[HSE06 hybrid DFT] Hf2V2CN3 (#25): net magnetization = 0.5 Bohr magnetons per atom
[r2SCAN+rVV10] TaCo2In (Fm-3m): net magnetization = 0.5 Bohr magnetons per atom
[optB88-vdW+U] CrSnO2 (#194), (11-20) plane strained biaxially by +0.75%: net magnetization = 0.7 Bohr magnetons per atom
[DFT (PBEsol)] TmBi2S4Br (#123): net magnetization = 0.2 Bohr magnetons per atom
[r2SCAN meta-GGA] Ti2Au4Ni2B (#139): net magnetization = 0.4 Bohr magnetons per atom
[DFT (PBEsol)] BaMn2Sb2 (#139) (remark: not the ground state): net magnetization = 1.4 Bohr magnetons per atom
[mBEEF] Y2FeZnO6 (#148), lattice fixed to that of La2FeZnO6: net magnetization = 0.3 Bohr magnetons per atom
[AM05] LaCoSb2 (#129): net magnetization = 0.2 Bohr magnetons per atom
[PBEsol+SOC] Mn3Ge (Fm-3m): net magnetization = 1.8 Bohr magnetons per atom; vs lab value: Mn3Ge (D0_22, I4/mmm): saturation moment per atom 0.23 μB (298 K, composition Mn3.4Ge)
[r2SCAN meta-GGA] HgRhF6 (R-3): net magnetization = 0.1 Bohr magnetons per atom
[BEEF-vdW] VMn3Ge2C2 (#156): net magnetization = 0.7 Bohr magnetons per atom
[WC] MgTiCu2 (#123): net magnetization = 0.1 Bohr magnetons per atom